{"formula": "Na4SrHg3F12", "sg": "Im-3", "xc": "r2SCAN meta-GGA", "mean Bader charge (Na) [e]": 0.89, "mean Bader charge (Sr) [e]": 1.76, "mean Bader charge (Hg) [e]": 1.27, "mean Bader charge (F) [e]": -0.76}